First-principles data

MACE-MPA-0 (machine-learned potential) run on strontium thallium indium chloride (Sr2TlInCl6) (No. 146) finished: elastic constant C44 = 9.09 GPa, highest phonon frequency at q = 0 for the cell used in the calculation = 215.3 cm-1, Poisson's ratio (Hill) = 0.340, longitudinal wave speed c_L in a polycrystal = 2.852 km/s, S-wave velocity of the polycrystalline material = 1.405 km/s, elastic-constant Debye temperature T_D = 143.3 K
EAM (force field) run on intermetallic MoNiAl (No. 187) finished: elastic constant C44 = 18.08 GPa, Poisson's ratio (Hill) = 0.379, longitudinal wave speed c_L in a polycrystal = 4.467 km/s, S-wave velocity of the polycrystalline material = 1.974 km/s, elastic-constant Debye temperature T_D = 267.9 K
PET-OMat-S (machine-learned potential) run on niobium molybdenum arsenide (NbMoAs2) (No. 156) finished: elastic constant C44 = 160.6 GPa, Poisson's ratio (Hill) = 0.245, longitudinal wave speed c_L in a polycrystal = 6.003 km/s, S-wave velocity of the polycrystalline material = 3.490 km/s, elastic-constant Debye temperature T_D = 448.1 K
r²SCAN run on Fe3GeAl2 (No. 123) (remark: doubtful: it relaxed to a cell whose proportions differ from the given one's by over 8%) finished: elastic constant C44 = 41.45 GPa, maximum local spin moment = 2.304 Bohr magnetons
GGA-PBEsol run on rubidium lithium zinc fluoride (RbLiZnF6) (No. 149) finished: elastic constant C44 = 12.65 GPa, Poisson's ratio (Hill) = 0.351, longitudinal wave speed c_L in a polycrystal = 3.459 km/s, S-wave velocity of the polycrystalline material = 1.658 km/s, elastic-constant Debye temperature T_D = 222.8 K
MACE-MPA-0 (machine-learned potential) run on BeCuAgGeTe4 (No. 82) finished: elastic constant C44 = 21.29 GPa, Poisson's ratio (Hill) = 0.340, longitudinal wave speed c_L in a polycrystal = 3.394 km/s, S-wave velocity of the polycrystalline material = 1.673 km/s, elastic-constant Debye temperature T_D = 184.1 K
PET-OMat-S+D3(BJ) (machine-learned potential) run on gallium aluminum nitride (GaAl4N5) (No. 87) finished: elastic constant C44 = 255.3 GPa, Poisson's ratio (Hill) = 0.199, longitudinal wave speed c_L in a polycrystal = 10.23 km/s, S-wave velocity of the polycrystalline material = 6.272 km/s, elastic-constant Debye temperature T_D = 1011 K
PET-MAD-S 1.6 (machine-learned potential) run on intermetallic LiZn2GaAl (No. 119) (remark: doubtful: the cell is unstable against strain in DFT) finished: elastic constant C44 = 32.52 GPa, Poisson's ratio (Hill) = 0.312
MACE-MPA-0 (machine-learned potential) run on sodium silver gold telluride (Na2AgAuTe2) (No. 187) finished: elastic constant C44 = 4.26 GPa, Poisson's ratio (Hill) = 0.361, longitudinal wave speed c_L in a polycrystal = 2.627 km/s, S-wave velocity of the polycrystalline material = 1.225 km/s, elastic-constant Debye temperature T_D = 135.9 K
MACE-MPA-0 (machine-learned potential) run on LiBa2SbO (No. 123) finished: elastic constant C44 = 33.88 GPa, Poisson's ratio (Hill) = 0.230, longitudinal wave speed c_L in a polycrystal = 3.687 km/s, S-wave velocity of the polycrystalline material = 2.183 km/s, elastic-constant Debye temperature T_D = 238.0 K
PET-MAD-S 1.6 (machine-learned potential) run on SnGe5C2 (No. 160) finished: elastic constant C44 = 30.61 GPa, Poisson's ratio (Hill) = 0.267, longitudinal wave speed c_L in a polycrystal = 4.962 km/s, S-wave velocity of the polycrystalline material = 2.797 km/s, elastic-constant Debye temperature T_D = 349.3 K
PET-MAD-S 1.6 (machine-learned potential) run on cesium aluminum chloride (Cs2AlCl5) (No. 123) finished: elastic constant C44 = 10.04 GPa, Poisson's ratio (Hill) = 0.232, longitudinal wave speed c_L in a polycrystal = 2.894 km/s, S-wave velocity of the polycrystalline material = 1.709 km/s, elastic-constant Debye temperature T_D = 174.5 K